Simulation summary

r2SCAN+rVV10 predicts that Cl<sub>9</sub>PTe (Ima2) has a Pugh ratio (K/G) of 2.17, a v<sub>l</sub> of 2.91 km/s, a transverse sound velocity of 1.56 km/s, an average sound speed v<sub>avg</sub> of 1.74 km/s, a Debye temperature θ<sub>D</sub> of 171 K and an amorphous limit of the lattice thermal conductivity of 0.37 W/(m·K).
r²SCAN gives La<sub>2</sub>MgRu<sub>2</sub> (C2/c) (remark: metallic, and in good metals electrons carry most of the heat) a Pugh ratio (K/G) of 2.39, a v<sub>l</sub> of 3.67 km/s, a transverse sound velocity of 1.90 km/s, an average sound speed v<sub>avg</sub> of 2.13 km/s, a Debye temperature θ<sub>D</sub> of 222 K and an amorphous limit of the lattice thermal conductivity of 0.51 W/(m·K).
r2SCAN+U predicts that BiMgNi<sub>2</sub>O<sub>6</sub> (R3) (remark: metallic, and in good metals electrons carry most of the heat) has a Pugh ratio (K/G) of 2.54, a v<sub>l</sub> of 5.99 km/s, a transverse sound velocity of 3.04 km/s, an average sound speed v<sub>avg</sub> of 3.41 km/s, a Debye temperature θ<sub>D</sub> of 460 K and an amorphous limit of the lattice thermal conductivity of 1.4 W/(m·K).
r2SCAN+U predicts that B<sub>4</sub>Mg<sub>3</sub>O<sub>16</sub>V<sub>5</sub> (P1) has a Pugh ratio (K/G) of 2.10, a v<sub>l</sub> of 8.21 km/s, a transverse sound velocity of 4.43 km/s, an average sound speed v<sub>avg</sub> of 4.94 km/s, a Debye temperature θ<sub>D</sub> of 691 K and an amorphous limit of the lattice thermal conductivity of 2.1 W/(m·K).
r2SCAN+U predicts that dibarium ferrite (Ba<sub>2</sub>Fe<sub>2</sub>O<sub>5</sub>) (Imma) has a Pugh ratio (K/G) of 2.09, a v<sub>l</sub> of 5.63 km/s, a transverse sound velocity of 3.04 km/s, an average sound speed v<sub>avg</sub> of 3.39 km/s, a Debye temperature θ<sub>D</sub> of 412 K and an amorphous limit of the lattice thermal conductivity of 1.1 W/(m·K).
r²SCAN predicts that Ag<sub>4</sub>LaSc<sub>3</sub> (P4/mmm) (remark: metallic, and in good metals electrons carry most of the heat) has a Pugh ratio (K/G) of 3.18, a v<sub>l</sub> of 4.02 km/s, a transverse sound velocity of 1.89 km/s, an average sound speed v<sub>avg</sub> of 2.13 km/s, a Debye temperature θ<sub>D</sub> of 226 K and an amorphous limit of the lattice thermal conductivity of 0.55 W/(m·K).
r²SCAN gives PbSr (Cmcm) (remark: metallic, and in good metals electrons carry most of the heat) a Pugh ratio (K/G) of 1.64, a v<sub>l</sub> of 2.92 km/s, a transverse sound velocity of 1.69 km/s, an average sound speed v<sub>avg</sub> of 1.88 km/s, a Debye temperature θ<sub>D</sub> of 169 K and an amorphous limit of the lattice thermal conductivity of 0.32 W/(m·K).
r²SCAN predicts that Al<sub>7</sub>Au<sub>2</sub>Mg<sub>3</sub> (R-3m) (remark: metallic, and in good metals electrons carry most of the heat) has a Pugh ratio (K/G) of 2.81, a v<sub>l</sub> of 4.87 km/s, a transverse sound velocity of 2.39 km/s, an average sound speed v<sub>avg</sub> of 2.69 km/s, a Debye temperature θ<sub>D</sub> of 304 K and an amorphous limit of the lattice thermal conductivity of 0.78 W/(m·K).